{"compound": "amorphous InGaZnO4", "system": "In atom (bonded to 5 O; 3.88 Å from the defect) at interstitial H (charge -1; as H on metal; nearest metals Ga at 1.6 Å, Zn at 1.8 Å, Ga at 2.9 Å, In at 3.0 Å and Ga at 3.2 Å)", "method": "LAK on r²SCAN geometries", "remark": "such values missed their lab check, which had only other elements; a learned potential made the glass; usually not the lowest form at this charge", "¹¹⁵In nuclear quadrupole coupling constant (C_Q) [MHz]": 264}